According to DFT-LDA, ZrTiSn2S2Se6 (No. 8) (remark: doubtful: it includes the strain energy of another functional's geometry) has an energy of mixing from TiSnSSe3 and ZrSnSSe3 in the P3m1 structure of 1.997 meV/atom.